Calculated properties

Crystal & Space group & Case & Functional & Remark & Result \\
\hline
monoclinic hafnium dioxide & P2₁/c & interstitial Mo atom, net spin moment: 0 μB for charge 0, 1 μB for charge -1, metastable defect configuration for charge 0 & DFT-HSE06 & a lower electronic state was found; the host also self-traps holes; such values missed their lab check & emission linewidth at 0 K for hole capture by the -1 charge state 0.39 eV \\
β-trisilicon tetranitride & - & Hg substitutional on Si, μ_tot(q = 0) = 2 μB, μ_tot(q = -1) = 1 μB & DD-r²SCAN & such values missed their lab check & FWHM at 0 K of the luminescence from electron capture by a centre of charge 0 0.46 eV; emission linewidth at 0 K for hole capture by the -1 charge state 0.42 eV \\
elemental silicon & - & Mg substitutional, μ_tot(q = +1) = 3 μB, μ_tot(q = 0) = 2 μB & DD-r²SCAN & the spin is unsure; such values missed their lab check & FWHM at 0 K of the luminescence from electron capture by a centre of charge +1 0.14 eV \\